Calculated properties

thermal ALD of Mo on Mo(110) using CpMo(CO)3H followed by H<sub>2</sub>O<sub>2</sub>, doses: 10 Pa for 2 s then 100 Pa for 10 s, with 5 s purges by a mean-field microkinetic model on optB88-vdW//rev-vdW-DF2 (worse than guessing on published processes) (remark: this model missed its lab check; the model has no sink for the precursor's carbon, so any that stays limits growth; saturation is unsure, as dense layers rebuild the surface) => T<sub>min</sub> of the ALD window (scan range 50–400 °C) 400 °C
monoclinic HfO<sub>2</sub>, Sc<sub>Hf</sub>, charge 0, spin 1/2, about C1 symmetry, nucleus: O with 3 Hf at 2.03 to 2.16 Å, 2.77 Å from the atom with the most spin by HSE (remark: a lower, rearranged state exists) => isotropic ¹⁷O HFCC -8.25 MHz, ¹⁷O dipolar hyperfine coupling T (A∥ = a<sub>iso</sub> + 2T) -8.89 MHz, electric quadrupole interaction constant eQV_zz/h of O-17 -1.19 MHz, η 0.56, spin-up minus spin-down electron count in the atom's Voronoi cell 0.050 electrons, N<sub>s</sub>↑ − N<sub>s</sub>↓ in the atom's PAW sphere 0.001 electrons
Ta2Be (space group I4/mcm) by r2SCAN with spin–orbit coupling (remark: not checked against measurements) => ballistic conductance per unit area across the (001) plane 0.693 ×10¹⁵ S/m², ballistic conductance per unit area across the (100) plane 0.537 ×10¹⁵ S/m², ballistic conductance per unit area across the (110) plane 0.554 ×10¹⁵ S/m², ballistic conductance per unit area across the (101) plane 0.663 ×10¹⁵ S/m², ballistic conductance per unit area across the (111) plane 0.643 ×10¹⁵ S/m², average Sharvin conductance per unit area over all plane orientations 0.614 ×10¹⁵ S/m²
Dy-doped tetragonal (P42/nmc) Hf<sub>0.5</sub>Zr<sub>0.5</sub>O<sub>2</sub> with Dy on 18.8% of cation sites and compensating vacancies on 4.69% of O sites, zero external stress, random alloy modelled by one Hf<sub>13</sub>Zr<sub>13</sub>Dy<sub>6</sub>O<sub>61</sub> SQS by GGA-PBEsol (remark: not checked against measurements; the tetragonal cell is distorted, and is tetragonal only on average; nearer to cubic than to tetragonal) => smallest pseudocubic lattice constant 5.121 Å, pseudocubic lattice parameter b<sub>pc</sub>, with a<sub>pc</sub> ≤ b<sub>pc</sub> ≤ c<sub>pc</sub> 5.131 Å, length of the longest pseudocubic cell edge 5.131 Å
decomposition of *P2 to 2 *P over tetragonal MoSi<sub>2</sub>(112) with silicon termination by rev-vdW-DF2 (remark: this method missed its lab check; the surface itself rearranges) => activation energy from the adsorbed reactant 0.36 eV
β-Si<sub>3</sub>N<sub>4</sub>(0001), surface coverage 6.0 NH<sub>2</sub> nm⁻² and 6.0 NH nm⁻², reaction N-H* + AlMe3 → N-AlMe2* + CH4 (first ligand exchange), periodic surface cell, 1.50 nm² by ωB97M-V//r2SCAN+rVV10 (remark: r2SCAN+rVV10 missed its lab check on barriers) => forward reaction barrier from the adsorbed state 1.35 eV, TS energy vs. separated reactants -0.11 eV, backward barrier from the adsorbed products 1.40 eV
H-terminated Si(111) (one H per surface Si atom), etch step (*Si)GeH2F + H2O(g) → *SiH + GeH2F(OH)(g) (H2O breaking the last Ge-Si back bond), supercell cross-section 1.15 nm² by transition-state theory on rev-vdW-DF2//r2SCAN+rVV10 (remark: r2SCAN+rVV10 missed its lab check on barriers) => log10 reaction rate (s⁻¹ per free site, from gas, 1 Torr, 25 °C) -20.4, log10 reaction rate (s⁻¹ per free site, from gas, 1 Torr, 250 °C) -10.7, log10 reaction rate (s⁻¹ per free site, from gas, 1 Torr, 600 °C) -5.4, log10(k/s⁻¹) for barrier crossing from the adsorbed state at 25 °C -14.8, log10(k/s⁻¹) for barrier crossing from the adsorbed state at 250 °C -3.6
alpha-Al2O3 (space group R-3c), Fe on Al's site, charge +2, 3 unpaired electrons, no free-carrier scattering, 1e20 defects/cm³, averaged over directions by HSE06 (partly with r2SCAN force constants) + T-matrix and Boltzmann transport (remark: the same calculation in r2SCAN missed its lab check on dopants that give free carriers; leaves out scattering by the defect's spin or reorientation) => lattice thermal conductivity κ<sub>L</sub> at 300 K in the mass-only approximation for defect scattering 34.6 W/mK